DFT results

| compound | symmetry | system | theory | bond length r(N–O) in the defect centre [Å] |
|---|---|---|---|---|
| ordered Hf0.5Zr0.5O2 | Pc, #7 | (N_O–Ti_Hf) defect complex, orthorhombic (polar), (001) planes occupied alternately by Hf and Zr, defect charge +1, O site with CN = 3, C1 local symmetry | HSE06 at r2SCAN's lattice | 1.472 |